First-principles data

NaTiCl5 in P1
functional: r2SCAN+U
ΔHf: -1.8 eV atom⁻¹

V2ReRu in Fm-3m
functional: r2SCAN
ΔHf: -0.4 eV atom⁻¹

rhombohedral Pd12CoB6 in R-3, #148
functional: r2SCAN
ΔHf: -0.1 eV atom⁻¹

trigonal Ra2TeF2 in P-3m1, #164
functional: r2SCANh
ΔHf: -3.2 eV atom⁻¹